Simulation summary

Formula  Symmetry  Case  Functional  Result
C8H10FNO  P-1  -  r2SCAN+D3(BJ)  conduction-band effective mass 2.94 mₑ
In4BiAs2Sb  C222  C222 configuration  MACE-MPA-0 (machine-learned potential)  Hill-averaged shear modulus G_H 15.22 GPa; Hill Young's modulus E_H 40.86 GPa; maximum phonon frequency at Γ (simulation cell) 190.7 cm⁻¹; relative energy vs. P-4m2 ordering 1.794 meV per atom; ν_VRH 0.343; longitudinal sound speed in the polycrystalline material 3.322 km s⁻¹